Calculated properties

crystal, space group, theory, bulk elastic modulus [GPa]
hexagonal C₃MnRe₄, "P-6m2, hexagonal", r²SCAN, 308
olivine AsFeLiO₄, -, r2SCAN+U, 90
monoclinic As₃LiO₈, "C2/m, monoclinic", r2SCAN+rVV10, 188
orthorhombic B₂O₅Ti, "Pbcn, orthorhombic", r²SCAN, 129
rhombohedral CY₂, "R-3m, rhombohedral", LDA, 65
orthorhombic LaSi, "Cmcm, orthorhombic", PBEsol, 71
monoclinic Bi₇LiNi₃O₂₄Se, "P2, monoclinic", r2SCAN+U, 141
orthorhombic Ca₃NSb, "Cmcm, orthorhombic", r²SCAN, 52
orthorhombic Hg₇Mg₈Zr, "Pmm2, orthorhombic", r²SCAN, 60
BaSrMn2O5, Pbam, r2SCAN+U, 120
monoclinic Pd₉Si₂Zn₉, "P2/m, monoclinic", r²SCAN, 144
tetragonal Cu₁₁La₁₂Sb₁₆, "P-4, tetragonal", r²SCAN, 72
trigonal CoNi₃Te₈, "P-3m1, trigonal", r2SCAN+rVV10, 54
rhombohedral O₁₂Si₃Tl₄Zr₂, "R-3c, rhombohedral", r²SCAN, 115
orthorhombic Ge₂Mn₅Si, "Cmcm, orthorhombic", r²SCAN, 123
monoclinic La₂O₆W, "C2/c, monoclinic", r²SCAN, 103